An O atom (bonded to 3 In and 1 Zn; 3.17 Å from the defect) at an O vacancy holding one H (charge -1; as H on metal; the missing O was bonded to 3 In and 1 Ga; nearest metals Ga at 1.7 Å, In at 2.4 Å, In at 2.6 Å, In at 2.9 Å and In at 3.4 Å) in a-InGaZnO (In:Ga:Zn = 3:1:1) was studied in HSE06 on r²SCAN geometries (remark: such values missed their lab check; a learned potential made the glass; it may ionize in a larger cell; metals trap two of the electrons, and in HSE06 such forms are almost never as stable as charge +1; includes a lasting rearrangement of the glass), where its quadrupole coupling C_Q of ¹⁷O equals 1.53 MHz.